Computed values

- monoclinic ZrO2, chlorine-gallium pair (Cl_O–Ga_Zr), charge +1, spin 1/2, on the O site with 3 Zr at a mean 2.09 Å, about C1 symmetry, nucleus: Zr with 7 O at 2.06 to 2.37 Å, 2.11 Å from the atom with the most spin: DD-PBE0 on HSE06 geometries (remark: this charge is never the stable one) ⁹¹Zr quadrupole coupling constant CQ -33.6 MHz, Voronoi spin population of the atom -0.006 electrons
- ordered Hf0.5Zr0.5O2 (Pc), lanthanum-scandium pair (La_Hf–Sc_Hf), polar orthorhombic phase, Hf and Zr in alternate (001) planes, charge -1, spin 1/2, about C1 symmetry, nucleus: Zr with 7 O at 2.03 to 2.30 Å, 3.96 Å from the atom with the most spin: PBEsol on HSE06 geometries (remark: this charge is never the stable one) ⁹¹Zr quadrupole coupling constant CQ 23.6 MHz, Voronoi spin population of the atom 0.011 electrons